Compound	Symmetry	System	Method	Mean specific surface energy [J/m²]	Isotropic part of the mean tensile surface stress [N/m]
CrMnCuO₄(0 0 1) surface	Imma	terminated by 2 O over 2 Cr and, on the other side, terminated by Cu over Mn₂O₄	r2SCAN	1.20	-0.9